| compound | symmetry | method | electron band mass [m0] |
|---|---|---|---|
| HfSi2C3 | Imm2 | LDA | 0.32 |